First-principles data

Crystal  Space group  System  Functional  Remark  Result
wurtzite aluminium nitride  #186  point defect Be(Al), defects of charge -1 at 1×10²⁰ cm⁻³, no scattering by free electrons or holes, mean over crystal directions  r2SCAN + T-matrix and Boltzmann transport  this method missed its lab check on dopants that give free carriers; the defect's scattering is probably a little low  LTC at 300 K with a 20 nm boundary MFP 31.9 W/m·K; LTC at 300 K with a 100 nm boundary MFP 78.6 W/m·K; LTC at 300 K with a 1000 nm boundary MFP 164 W/m·K
α-aluminum(III) oxide  #167  point defect Na(i), defects of charge +1 at 1×10²⁰ cm⁻³, no scattering by free electrons or holes, mean over crystal directions  r2SCAN + T-matrix and Boltzmann transport  this method missed its lab check on dopants that give free carriers; the defect's scattering is probably a little low  lattice thermal conductivity at 300 K with defect scattering from force-constant changes only (defect mass neglected) 34.3 W/m·K
β-carborundum  -  point defect F(i), charge state -1, free-carrier scattering neglected  PBEsol (partly with r2SCAN force constants) + T-matrix and Boltzmann transport  the same calculation in r2SCAN missed its lab check on dopants that give free carriers; the defect's scattering is probably a little low; may not be converged in the phonon mesh  lattice thermal conductivity at 300 K for a defect concentration of 1 × 10¹⁷ cm⁻³ 482 W/m·K; phonon thermal conductivity at 300 K and a defect density of 1 × 10¹⁸ cm⁻³ 478 W/m·K; lattice thermal conductivity at 300 K for a defect concentration of 1 × 10¹⁹ cm⁻³ 441 W/m·K; phononic thermal conductivity at 300 K with 1 × 10²⁰ defects per cubic centimeter 294 W/m·K; phonon thermal conductivity at 300 K and a defect density of 1 × 10²¹ cm⁻³ 131 W/m·K
cubic diamond (carbon)  -  point defect Pd(C), charge state +2, free-carrier scattering neglected  PBEsol (partly with r2SCAN force constants) + T-matrix and Boltzmann transport  the same calculation in r2SCAN missed its lab check on dopants that give free carriers; rough, as it's largely extrapolated to long waves; from a small supercell, whose images affect the defect strongly  phonon thermal conductivity at 300 K and a defect density of 1 × 10²¹ cm⁻³ 126 W/m·K
zinc-blende indium monophosphide  #216  point defect I(P), N_defect = 1e20 cm^-3, charge state +2, free-carrier scattering omitted  r2SCAN + T-matrix and Boltzmann transport  this method missed its lab check on dopants that give free carriers; the defect's scattering is probably a little low  LTC at 300 K with a 20 nm boundary MFP 3.43 W/m·K; LTC at 300 K with a 100 nm boundary MFP 6.39 W/m·K; LTC at 300 K with a 1000 nm boundary MFP 10.5 W/m·K
ZnInGaO4 (IGZO)  #160  point defect Pt(In), ordered cell, defect charge +1, defect density 1e20 cm⁻³, scattering by free carriers not included  PBEsol (partly with r2SCAN force constants) + T-matrix and Boltzmann transport  the same calculation in r2SCAN missed its lab check on dopants that give free carriers; the defect's scattering is probably a little low; the real, disordered material conducts heat much less well  300 K lattice thermal conductivity k⊥c 23.1 W/m·K; κL ∥ c at 300 K 17.4 W/m·K
diamond cubic elemental silicon  #227  point defect N(Si), N_defect = 1e20 cm^-3, charge state +1, free-carrier scattering omitted  r2SCAN + T-matrix and Boltzmann transport  this method missed its lab check on dopants that give free carriers  κ_lat at 300 K with the defects modeled as pure mass disorder 149 W/m·K; LTC at 300 K with the defect modelled solely by changes in interatomic force constants 125 W/m·K
zinc-blende gallium monoarsenide  -  point defect Fe(Ga), charge state 0, 5 unpaired spins  PBEsol (partly with r2SCAN force constants) + T-matrix and Boltzmann transport  the same calculation in r2SCAN missed its lab check; leaves out scattering by the defect's spin or reorientation; the change in the bonds probably reaches beyond the atoms calculated  lattice thermal conductivity at 300 K for a defect concentration of 1 × 10¹⁷ cm⁻³ 35.9 W/m·K; phonon thermal conductivity at 300 K and a defect density of 1 × 10¹⁸ cm⁻³ 35.8 W/m·K; lattice thermal conductivity at 300 K for a defect concentration of 1 × 10¹⁹ cm⁻³ 35.0 W/m·K; phononic thermal conductivity at 300 K with 1 × 10²⁰ defects per cubic centimeter 29.2 W/m·K; phonon thermal conductivity at 300 K and a defect density of 1 × 10²¹ cm⁻³ 15.4 W/m·K
beta-gallium sesquioxide  #12  point defect As(Ga), Ga(oct) site, charge state 0, [defect] = 1 × 10²⁰ cm⁻³, axes labelled so that b < c < a  r2SCAN + T-matrix and Boltzmann transport  this method missed its lab check  κL along a at 300 K 12.9 W/m·K; lattice thermal conductivity along the b axis at 300 K 20.3 W/m·K; phonon thermal conductivity normal to the (001) plane at 300 K 16.6 W/m·K